Computed values

## wurtz-stannite Cu₂HgSiSe₄, W_Hg, 1 of 4 replaced
LMBJ results
net μ_spin per cell: 2 Bohr magnetons
highest spin magnetic moment among all atomic sites: 1.222 Bohr magnetons

## Hg2SiTe4 (space group I-4), Ga substituting for Si, 1 in 5
r2SCAN meta-GGA results
substitution energy: -0.19 eV

## monoclinic GeTe₂ (space group C2/c), (0 0 1) face, t_film = 20.1 Å
HSE06 hybrid DFT results
remark: doubtful: this k-mesh is coarse for a metal
IP: 5.69 eV

## rhombohedral ScIn₃S₆ (space group R3)
DD-RSH-CAM results
calculated max. energy gap near E_F: 2.503 eV
calculated electronic gap between occupied and empty levels: 2.503 eV